Simulation summary

| compound | functional | remark | surface-diffusion hop rate per path, lowest-barrier direction, 25 °C [s⁻¹] | surface-diffusion hop rate per path, lowest-barrier direction, 100 °C [s⁻¹] | surface-diffusion hop rate per path, lowest-barrier direction, 250 °C [s⁻¹] | surface-diffusion hop rate per path, lowest-barrier direction, 400 °C [s⁻¹] |
|---|---|---|---|---|---|---|
| single C atom adsorbed on Ru(0001) | transition-state theory on PBEsol with r2SCAN+rVV10's prefactor | the same calculation in r2SCAN+rVV10 missed its lab check on barriers | 0.30 | 160 | 210000 | 1.1e+07 |
| a single Ge adatom on Mo(110) | transition-state theory on PBEsol with r2SCAN+rVV10's prefactor | the same calculation in r2SCAN+rVV10 missed its lab check on barriers | 85 | 11000 | 2.9e+06 | 6.3e+07 |